Compound, Space group, System, Functional, Remark, Result
ScIn3N4, P-43m, -, HSE06, without LO-TO splitting, highest phonon wavenumber at q = 0 (without LO–TO splitting) 629 cm⁻¹
TiSnTaSe6, P3m1, -2% biaxial strain in the (10-10) plane, vdW-DF-C09, -, DOS within ~0.2 eV of EF 0.334 states/eV per atom
YSc5WO12, P1, "+2% biaxial strain in the (001) plane, other dimensions held", PBEsol, -, static dielectric constant 35.8
CsRbHOCl, P1, +0.75% biaxial strain in the (001) plane, HSE06, -, computed VBM–CBM gap 4.64 eV